According to r²SCAN, HfSnO4 [I41/amd] (remark: without LO-TO splitting) has a top optical phonon of 864 cm⁻¹.
At the PBEsol level, BeZnO2 [I-42d] (+0.5% biaxial strain in the (100) plane) shows a volume of 9.0 Å³ per atom.
According to HSE06, Pb4Sn2SeTe5 [P3m1, No. 156] has a computed band gap of 0.66 eV.
According to r²SCAN, FrAgF5 [C2/m, No. 12] (+2% (010) biaxial strain) has a volume of 19.3 Å³ per atom.